Computed values

Q: What does GGA-PBEsol give for polar orthorhombic (Pca21) HfO2 with Be on 3.12% of the cation sites and compensating vacancies on 1.56% of the O sites ((001) film at +2% biaxial strain, one quasi-random Hf31BeO63 cell, single domain, axis 1 the long one and 3 along the polarization as counted from fluorite) (remark: not checked against measurements)?
A: The stress-form piezoelectric constant (e33) is -2.33 C m⁻², the stress-form piezoelectric constant (e31) is -2.81 C m⁻², the stress-form piezoelectric constant (e32) is -1.85 C m⁻², the stress-form piezoelectric constant (e15) is -0.47 C m⁻² and the stress-form piezoelectric constant (e24) is 0.37 C m⁻².